[DFT-PBEsol] FeNiB2 in Amm2, Co substituting for Ni, 1 in 6: unit-cell parameter a = 3.002 Å, unit-cell edge length b = 2.840 Å, c-axis length = 7.250 Å, doped-site bond distance d_avg, averaged over the 7 nearest neighbours = 2.087 Å, atomic volume change ΔΩ/Ω0 = -0.443 %
[DFT (LDA)] t-zirconium dioxide, (100)-oriented surface, 5.4 Å thick layer: conduction band minimum below the vacuum level = 2.73 eV; vs experiment: ZrO2 (phase not stated): electron affinity 2.4 eV
[DFT-PBEsol] monoclinic ScAl3N4 in Pm, No. 6, substitutional silicon impurity at the nitrogen site (Si_N) (site 2 of 4), doped with 12.5% silicon: unit-cell parameter a = 5.433 Å, unit-cell edge length b = 3.211 Å, c-axis length = 5.776 Å, doped-site bond distance d_avg, averaged over the 4 nearest neighbours = 2.295 Å, atomic volume change ΔΩ/Ω0 = 11.31 %
[DFT (LDA)] hexagonal NbW2Mo3S6Se6 in P-62m, No. 189 (remark: doubtful: it includes the strain energy of another functional's geometry): mixing energy relative to WMoS2Se2 and NbMoS2Se2 in the P-6m2 structure = -9.232 meV per atom